Computed values

Compound; Space group; System; Functional; Remark; Result
zinc-blende ZnSe; F-43m; Si on Zn's site, charge +2, no free-carrier scattering, 1e20 defects/cm³; PBEsol (partly with r²SCAN force constants) + T-matrix and Boltzmann transport; "the same calculation in r2SCAN missed its lab check on dopants that give free carriers; the defect's scattering is probably a little low"; "lattice thermal conductivity κ_L at 300 K for a boundary mean free path of 20 nm 3.12 W/(m·K); lattice thermal conductivity κ_L at 300 K for a boundary mean free path of 100 nm 5.97 W/(m·K); lattice thermal conductivity κ_L at 300 K for a boundary mean free path of 1000 nm 10.6 W/(m·K)"
an O vacancy near the interface of monoclinic HfO2(001) on amorphous SiO2; -; 6.0 Å into the amorphous SiO2 from interface 1, total charge 0, reaction: Si-Si + HF → Si-F + H-Si; r²SCAN+rVV10 + transition-state theory with a kT/h prefactor; "one path at one site in one model; not checked against measurements"; "log10 k_f (k_f in s⁻¹, ZPE-corrected) at 125 °C -7.0; log10 k_f (k_f in s⁻¹, ZPE-corrected) at 400 °C 1.4; log10 of the ZPE-corrected reverse rate constant in s⁻¹ at 125 °C -22.1; log10 of the ZPE-corrected reverse rate constant in s⁻¹ at 400 °C -7.6"